Computed values

When P on O's site in monoclinic HfO2 (space group P21/c) (charge 0, spin 1/2, on the O site with 3 Hf at a mean 2.08 Å, about C1 symmetry, nucleus: Hf with 6 O at 2.06 to 2.28 Å and 1 P at 2.45 Å, 2.45 Å from the atom with the most spin) is calculated with PBEsol on HSE06 geometries (remark: this charge is never the stable one; the isotropic part lacks core polarization), the isotropic hyperfine coupling constant of ¹⁷⁷Hf is 69.7 MHz and the ¹⁷⁷Hf anisotropic hyperfine parameter b (A∥ = a + 2b) is 7.38 MHz.